{"formula": "cerium aluminum germanide (CeAl2Ge2)", "sg": "P-3m1, trigonal", "case": "(11-20) surface, film thickness 8.5 Å", "xc": "r²SCAN", "remark": "doubtful", "E_vac − EF [eV]": 3.83}